Computed values

h-BN [P63/mmc], vacancy of B, at the measured lattice, charge -2, spin 1/2, about Cs symmetry, nucleus: B with 3 N at 1.40 to 1.49 Å, 1.4 Å from the atom with the most spin, mean of 2 alike | r2SCAN on HSE06 geometries | quadrupole coupling eQVzz/h of ¹¹B: 3.48 MHz | net spin on the atom (in its Voronoi cell): 0.009 electrons